First-principles data

compound & space group & case & theory & remark & result \\
\hline
Ti/C co-substituted zinc-blende AlN with cation-site Ti and anion-site C fractions of 8.33% and 8.33% respectively & - & unstressed, disorder represented by a single Al₄₄Ti₄C₄N₄₄ quasirandom cell & GGA-PBEsol & not checked against measurements & energy above the wurtzite phase 45.9 meV per formula unit \\
OH-treated Ga dangling bond (N3 back-bonded) near the SiO₂/GaN interface on the polar faces & - & 0.6 Å into the GaN from its (0001) gallium-face interface with SiO₂ (interface 1) & r²SCAN & one site in one model; shallow levels aren't counted; a lower structure may be missing; the passivant also bonds to other atoms & stable charge state across the GaN band gap 0.00 e \\
amorphous Al2O3 between TaN(001) electrodes with 4.8 more O per nm² & - & Al atom (bonded to 1 F at 1.71 Å and 3 O at 1.75 to 1.79 Å; bonded to the added F; 3.5 Å into the amorphous Al2O3 from the electrode's outer plane) at interstitial F (2.0 Å into the amorphous Al2O3 from the electrode's outer plane) in a stack & r2SCAN ΔSCF & atoms' shifts narrowly missed their lab check; one small model of the interface; the stack has a lower, rebuilt form; the oxide's binding energies are probably too high & Al 2p core-electron binding energy (CEBE) from the Fermi level, with one-line calibration to experiment 76.02 eV \\
Mo(110)-(2×1) with 0.5 ML of O in threefold hollow sites & - & C atom (in C8H21N2Si; bonded to 2 H, N and C; one of 4 alike) of reacted SiH2(NEt2)2 (split into C8H21N2Si (on O) and H (on Mo)), 0.55 nm⁻² coverage & r2SCAN+rVV10 & other products may be lower & min. C-H bond distance 1.09 Å; d_max(C–H) 1.10 Å; bond distance R(C–N) 1.47 Å; interatomic distance between bonded C atoms 1.52 Å; vertical position with respect to the top non-H surface atom prior to adsorption 2.9 Å \\
bare rutile TiO₂(110) & - & ordered monolayer of the thiol C6HF5S (R-SH → RS* + H*, R = pentafluorophenyl, H* on a surface anion) & BEEF-vdW on rev-vdW-DF2 geometries & this kind of calculation missed its lab check; sensitive to the slab's thickness; at one density or more, not every molecule is bonded to the surface; at one density or more, protons moved, so the layer isn't quite the equation's product & grafting density σ with minimum energy per molecule (σ = 2.09, 2.61 or 3.49) 2.09 molecules/nm² \\
rhodium aluminide & Pm3̄m & Cr substitutional on Al & r²SCAN & not checked against measurements & Cr impurity formation energy, referenced to bulk Cr and bulk Al 1.85 eV \\
amorphous InGaZnO₄ surface with 6.9 OH groups per nm² & - & band of the symmetric Si-O stretch of O bonded to Ga and Si (mixed with the Ga-O stretch of O bonded to Ga and Si; one mode per cell) at the reacting site after the step O-H* + O-Si(SiCl3)Cl2* → (O)2Si(SiCl3)Cl* + HCl (earlier: Si2Cl6 binds at O-H and loses Cl as HCl; SiCl3 = trichlorosilyl), supercell cross-section 1.2 nm² & GGA-PBEsol & not checked against measurements; one small patch, and a learned potential made the glass; another conformer than in r2SCAN+rVV10; a dipole slope is far from the other methods'; the product may have lower forms; rough, from few k-points & IR band intensity per simulation cell (sum over both field directions parallel to the surface) 430 km/mol \\
the reaction Ni(Me-amd)2* → Ni(CH3NC(CH3)NCH2)(Me-amd)* + H* on Ni/Si-terminated NiSi(111) precovered with 2.6 H per nm² & - & 1.54 nm² cell, Me-amd: N,N'-dimethylacetamidinate & harmonic transition-state theory on RPBE//rev-vdW-DF2 & may be too fast, as any rise to the separated fragments isn't counted & log10 of the forward rate constant in s⁻¹ at 200 °C 2.5; log10 of the forward rate constant in s⁻¹ at 300 °C 4.3; log10 of the forward rate constant in s⁻¹ at 400 °C 5.6; log10 of the reactive sticking probability at 300 °C, assuming no blocking by the layer -2.3 \\
CoCl₂ (101̄4) & - & reaction Co(OH)* + Cl* + H2O(g) → Co(OH)2* + HCl(g) at a top Co atom (originally bonded to 5 Cl), 1.49 nm^2 surface supercell & RPBE//r2SCAN+rVV10 & not checked against measurements; a structure isn't fully relaxed & energy change on ligand uptake 0.39 eV \\
rhombohedral lanthanum aluminium oxide & R3̄c & Co substitutional on Al, net magnetization 1 μB (q = +1), 0 μB (q = 0) & DD-r2SCAN + one-dimensional multiphonon theory with HSE06 coupling & a lower electronic state was found; other routes probably dominate; such values missed their lab check badly, and real capture can be far faster & hole capture cross-section σp at 300 K via direct multiphonon emission, defect charge q = 0 before capture 3.8e-18 cm² \\
complex of one oxygen vacancy and 2 fluorine atoms near the a-HfO₂/a-SiO₂ interface & - & z = 2.7 Å into amorphous HfO₂, with z = 0 at interface 1 & HSE & one site in one model; includes a wider rearrangement of the stack; not checked against measurements & binding energy (positive if bound) relative to 2 separate atoms of interstitial F 4.7 Å into the amorphous HfO₂, Fermi level at the CBM of amorphous HfO₂ -0.83 eV \\
hexagonal lanthanum sesquioxide & - & Ge substitutional on La, net magnetization 1 μB (q = -2), 0 μB (q = -3) & r2SCAN + one-dimensional multiphonon theory with HSE06 coupling & one charge is never the lowest (negative U); it has rearranged away from the named sites; such values missed their lab check badly, and real capture can be far faster & electron trapping cross-section at 300 K, direct multiphonon mechanism, trap charge -2 before capture 5.6e-18 cm² \\